crystal, symmetry, case, method, remark, result
intermetallic Ti3Mo2, R-3m, "(0001) surface plane, thickness t = 13.7 Å", N12, doubtful: it includes the strain energy of another functional's geometry, specific surface energy 2.52 J/m²
magnesium cadmium telluride (Mg3CdTe4), P-4m2, "Sb incorporated on the Te sublattice (next to 2 Cd and 2 Mg), site fraction 1/16", AM05, doubtful, net magnetic moment of the simulation cell (spin only) 0.334 μB; largest atomic spin magnetic moment 0.077 μB
Mg3BN3 (magnesium boron nitride), P4/mmm, -, GGA-PBEsol, -, "second-order elastic constant C33 267.6 GPa; second-order elastic constant C44 20.95 GPa; Voigt-Reuss-Hill Poisson ratio ν_VRH 0.312; vL (polycrystal) 8.180 km s⁻¹; speed of sound (shear waves, polycrystal) 4.276 km s⁻¹; θD from the mean sound velocity 647.0 K"
Fe6AlGaB, P-6, -, MACE-MPA-0 (machine-learned potential), -, "modulus of rigidity (Hill average) 68.10 GPa; aggregate Young's modulus Y (VRH) 179.2 GPa; max. Γ phonon freq. (computed cell) 546.4 cm-1; Voigt-Reuss-Hill Poisson ratio ν_VRH 0.316; vL (polycrystal) 5.957 km s⁻¹; speed of sound (shear waves, polycrystal) 3.090 km s⁻¹"
Y6As2P3Bi, C2, -, r²SCAN, -, density of states within about 0.4 eV of the Fermi energy 0.105 states/eV per atom; alloy formation enthalpy from the C2/m parent compounds Y6As5Bi and Y6P5Bi 4.708 meV per atom
titanium tantalum boride (TiTaB3), Cmcm, -, r²SCAN, -, lattice parameter a 3.258 Å; b 19.20 Å; length of lattice vector c 3.077 Å; ρ_calc 9.016 g/cm^3; ⟨dNN⟩ 2.007 Å; separation of the closest pair of atoms 1.741 Å
zirconium iridium boride (ZrIr3B4), P63/m, "Hf incorporated on the Zr sublattice, Hf doping level: 16.7%", r²SCAN, -, density of states within about 0.4 eV of the Fermi energy 0.260 states/eV per atom
Au2AgIn2Sn, P-4m2, -, vdW-DF2, -, density of states within about 0.4 eV of the Fermi energy 0.353 states/eV per atom
cesium yttrium tin chloride (CsYSnCl6), P312, "(11-20) surface plane, thickness t = 7.2 Å", GGA-PBEsol, -, specific surface energy 0.15 J/m²
intermetallic MgHf4Zn5, P4/mmm, "(110) surface plane, thickness t = 9.1 Å", optPBE-vdW, doubtful: it includes the strain energy of another functional's geometry, specific surface energy 1.51 J/m²
intermetallic ZrCoPt2, I4/mmm, "(100) surface plane, thickness t = 7.8 Å", GGA-PBEsol, -, work function φ 4.42 eV
N2OZr2, I4/mmm, "(100) surface plane, thickness t = 10.0 Å", HISS, -, ionization energy 5.63 eV
intermetallic Mg15Sc, P-6m2, "neutral interstitial H, Sc-rich environment, 48 atoms per supercell", r²SCAN, -, energy of formation -0.28 eV
NbSn2S4Se2, C2/m, "sheet, 2 layers", r²SCAN, -, density of states within about 0.2 eV of the Fermi energy 0.219 states/eV per atom
Ag3AuGeSb3, P4/mmm, -, r²SCAN, -, density of states within about 0.4 eV of the Fermi energy 0.475 states/eV per atom
TeO3 (tellurium trioxide), C2/m, "sheet, layer count 1", TASK, -, electron affinity (EA) 5.72 eV
intermetallic RhCo3, Pm-3m, "(311) surface plane, thickness t = 6.5 Å", r²SCAN, -, specific surface energy 2.48 J/m²
Ta3Nb4Rh, -, "(110) film, about 9 Å thick, with Zr for the outermost Nb", HISS, -, work function φ 4.38 eV
calcium gallium phosphide (Ca3Ga2P4), C2/c, -, HSE, -, calculated largest Eg near the Fermi energy 1.677 eV; calculated gap between the highest occupied and lowest unoccupied levels 1.677 eV
intermetallic Hf5TaFe4, P4/mmm, "(101) surface plane, thickness t = 9.2 Å", MACE-MPA-0 (machine-learned potential), -, specific surface energy 2.36 J/m²
scandium aluminum carbide (ScAl3C3), P63/mmc, "Hf incorporated on the Sc sublattice, site fraction 1/6", r²SCAN, -, lattice parameter a 3.344 Å; length of lattice vector c 16.70 Å; mean distance between the dopant and its 6 nearest neighbours 2.391 Å; relative change in volume per atom -0.239 %
silver copper tin selenide (AgCu2SnSe4), I-42m, "neutral Sn on the Se site, 32-atom cell, μi = μi(pure element)", HSE, doubtful: it includes the strain energy of another functional's geometry, energy of formation 0.62 eV
Br2Cl2Cs2Pt, Pmm2, "neutral Cl vacancy, 28-atom cell, μi = μi(pure element)", SevenNet-0 (machine-learned potential), -, energy of formation 1.96 eV
intermetallic TiCu3Zn4, P4/mmm, "Au incorporated on the Cu sublattice (site 2 of 3), site fraction 1/12", HSE, doubtful: it includes the strain energy of another functional's geometry, energy of substitution -0.53 eV
calcium zinc indium nitride (CaZnIn2N2), Imma, -, PET-OMAD-S (machine-learned potential), -, atomic volume 16.5 Å³/atom
intermetallic KGa3, F222, "Si incorporated on the Ga sublattice (5-fold site), site fraction 1/18", HSE, -, calculated largest Eg near the Fermi energy 0.300 eV; calculated gap between the highest occupied and lowest unoccupied levels 0.000 eV
gold copper germanide (Au5Cu4Ge), P4/mmm, "(110) surface plane, thickness t = 6.6 Å", r²SCAN, doubtful, density of states within about 0.2 eV of the Fermi energy 0.321 states/eV per atom
zirconium sulfide (Zr5S8), R-3m, -, r²SCAN, -, lattice parameter a 7.280 Å; length of lattice vector c 17.98 Å
manganese zirconium sulfide (MnZrS3), P21/m, -, MACE-MPA-0 (machine-learned potential), -, softest optical mode frequency at q = 0 (negative if unstable) 68.02 cm-1
211 MAX phase AlCTa2, -, "Sc incorporated on the Ta sublattice, site fraction 1/16", HISS, -, density of states within about 0.4 eV of the Fermi energy 0.223 states/eV per atom
Hf3Cu, P4/mmm, "(110) surface, 6.6 Å film", PET-OMat-S (machine-learned potential), -, specific surface energy 1.69 J/m²
MnPdPt4, C2/m, -, r²SCAN, not the ground state, bulk modulus 221 GPa